DFT results

According to PBEsol, V2Pd (P4/nmm) has a resistivity times mean free path, ρλ (in the basal plane) of 7.086 10⁻¹⁶ Ω m², a resistivity times mean free path, ρλ (along c) of 21.02 10⁻¹⁶ Ω m², a Poisson's ratio (Hill average) of 0.377, a longitudinal speed of sound in a polycrystal of 5.649 km/s, a transverse speed of sound in a polycrystal of 2.507 km/s and an elastic Debye temperature of 353.7 K.

According to r2SCAN, NbTaV (#156) (at the lattice parameters of TiTaNb) has a resistivity times mean free path, ρλ (in the basal plane) of 6.787 10⁻¹⁶ Ω m² and a resistivity times mean free path, ρλ (along c) of 5.793 10⁻¹⁶ Ω m².

At the PBEsol level, NiNbSi (#186) shows a resistivity times mean free path, ρλ (in the basal plane) of 38.68 10⁻¹⁶ Ω m², a resistivity times mean free path, ρλ (along c) of 9.818 10⁻¹⁶ Ω m², a Poisson's ratio (Hill average) of 0.297, a longitudinal speed of sound in a polycrystal of 6.676 km/s, a transverse speed of sound in a polycrystal of 3.590 km/s and an elastic Debye temperature of 501.0 K.

At the r2SCAN level, SnPdTe2 (#166) shows a resistivity times mean free path, ρλ (in the basal plane) of 10.78 10⁻¹⁶ Ω m² and a resistivity times mean free path, ρλ (along c) of 9.569 10⁻¹⁶ Ω m².

According to PBEsol, Co2HfB2 (#139) has a resistivity times mean free path, ρλ (in the basal plane) of 12.48 10⁻¹⁶ Ω m², a resistivity times mean free path, ρλ (along c) of 6.161 10⁻¹⁶ Ω m², a Poisson's ratio (Hill average) of 0.226, a longitudinal speed of sound in a polycrystal of 6.886 km/s, a transverse speed of sound in a polycrystal of 4.096 km/s and an elastic Debye temperature of 628.9 K.

According to r2SCAN, AlRu (#141) has a resistivity times mean free path, ρλ (in the basal plane) of 7.630 10⁻¹⁶ Ω m² and a resistivity times mean free path, ρλ (along c) of 14.24 10⁻¹⁶ Ω m².

According to PBEsol, GaRhSr (#129) has a resistivity times mean free path, ρλ (in the basal plane) of 50.31 10⁻¹⁶ Ω m², a resistivity times mean free path, ρλ (along c) of 46.79 10⁻¹⁶ Ω m², a Poisson's ratio (Hill average) of 0.218, a longitudinal speed of sound in a polycrystal of 3.569 km/s, a transverse speed of sound in a polycrystal of 2.143 km/s and an elastic Debye temperature of 247.4 K.

According to PBEsol, Cu2W (#191) has a resistivity times mean free path, ρλ (in the basal plane) of 11.39 10⁻¹⁶ Ω m² and a resistivity times mean free path, ρλ (along c) of 6.896 10⁻¹⁶ Ω m².

According to PBEsol, CuZrGe (#194) has a resistivity times mean free path, ρλ (in the basal plane) of 22.55 10⁻¹⁶ Ω m², a resistivity times mean free path, ρλ (along c) of 10.32 10⁻¹⁶ Ω m², a Poisson's ratio (Hill average) of 0.278, a longitudinal speed of sound in a polycrystal of 5.546 km/s, a transverse speed of sound in a polycrystal of 3.077 km/s and an elastic Debye temperature of 405.3 K.

At the r2SCAN level, HfZrMoAu (P4mm) (on the lattice of HfZrMoRh) shows a resistivity times mean free path, ρλ (in the basal plane) of 10.68 10⁻¹⁶ Ω m² and a resistivity times mean free path, ρλ (along c) of 9.259 10⁻¹⁶ Ω m².

According to r2SCAN, InGa2Zn (R-3m) (on the lattice of InGa2Al) has a resistivity times mean free path, ρλ (in the basal plane) of 6.550 10⁻¹⁶ Ω m² and a resistivity times mean free path, ρλ (along c) of 6.569 10⁻¹⁶ Ω m².

At the optB86b-vdW level, fcc Au (+0.75% uniaxial strain parallel to [111]) shows a resistivity times mean free path, ρλ (in the basal plane) of 8.471 10⁻¹⁶ Ω m² and a resistivity times mean free path, ρλ (along c) of 8.537 10⁻¹⁶ Ω m².

According to SG4, ScTiN2 (R-3m) has a resistivity times mean free path, ρλ (in the basal plane) of 9.927 10⁻¹⁶ Ω m² and a resistivity times mean free path, ρλ (along c) of 9.296 10⁻¹⁶ Ω m².

According to PBEsol, Ti2N (#166) (at the lattice parameters of Mo2N) has a resistivity times mean free path, ρλ (in the basal plane) of 9.080 10⁻¹⁶ Ω m² and a resistivity times mean free path, ρλ (along c) of 7.433 10⁻¹⁶ Ω m².

According to PBEsol, Sc2Y (#166) has a resistivity times mean free path, ρλ (in the basal plane) of 12.23 10⁻¹⁶ Ω m² and a resistivity times mean free path, ρλ (along c) of 14.28 10⁻¹⁶ Ω m².

According to r2SCAN, Y2NiAuC (P4/mmm) (on the lattice of Y2NiCuC) has a resistivity times mean free path, ρλ (in the basal plane) of 15.96 10⁻¹⁶ Ω m² and a resistivity times mean free path, ρλ (along c) of 7.490 10⁻¹⁶ Ω m².

At the PBEsol level, GaZn2AuLa (#107) shows a resistivity times mean free path, ρλ (in the basal plane) of 11.54 10⁻¹⁶ Ω m², a resistivity times mean free path, ρλ (along c) of 15.14 10⁻¹⁶ Ω m², a Poisson's ratio (Hill average) of 0.341, a longitudinal speed of sound in a polycrystal of 3.846 km/s, a transverse speed of sound in a polycrystal of 1.889 km/s and an elastic Debye temperature of 234.1 K.

According to PBEsol, Zr2C (#164) (at the lattice parameters of Ta2C) has a resistivity times mean free path, ρλ (in the basal plane) of 9.125 10⁻¹⁶ Ω m² and a resistivity times mean free path, ρλ (along c) of 9.715 10⁻¹⁶ Ω m².

According to PBEsol, Zr3Pd2Zn (P4mm) has a resistivity times mean free path, ρλ (in the basal plane) of 11.05 10⁻¹⁶ Ω m², a resistivity times mean free path, ρλ (along c) of 37.13 10⁻¹⁶ Ω m², a Poisson's ratio (Hill average) of 0.356, a longitudinal speed of sound in a polycrystal of 4.778 km/s, a transverse speed of sound in a polycrystal of 2.261 km/s and an elastic Debye temperature of 289.2 K.

At the r2SCAN level, GaIrCaSi (#160) (at the lattice parameters of CaIrGaAl) shows a resistivity times mean free path, ρλ (in the basal plane) of 12.25 10⁻¹⁶ Ω m² and a resistivity times mean free path, ρλ (along c) of 18.08 10⁻¹⁶ Ω m².

According to r2SCAN, PdWSi2 (#123) has a resistivity times mean free path, ρλ (in the basal plane) of 9.819 10⁻¹⁶ Ω m² and a resistivity times mean free path, ρλ (along c) of 22.04 10⁻¹⁶ Ω m².

At the r2SCAN level, IrGe (#129) shows a resistivity times mean free path, ρλ (in the basal plane) of 6.440 10⁻¹⁶ Ω m² and a resistivity times mean free path, ρλ (along c) of 19.67 10⁻¹⁶ Ω m².

According to r2SCAN, Rh2Cu (#164) (at the lattice parameters of IrRh2) has a resistivity times mean free path, ρλ (in the basal plane) of 5.624 10⁻¹⁶ Ω m² and a resistivity times mean free path, ρλ (along c) of 7.257 10⁻¹⁶ Ω m².

According to PBEsol, MgNiY2 (#123) has a resistivity times mean free path, ρλ (in the basal plane) of 12.86 10⁻¹⁶ Ω m², a resistivity times mean free path, ρλ (along c) of 18.37 10⁻¹⁶ Ω m², a Poisson's ratio (Hill average) of 0.290, a longitudinal speed of sound in a polycrystal of 4.425 km/s, a transverse speed of sound in a polycrystal of 2.407 km/s and an elastic Debye temperature of 282.3 K.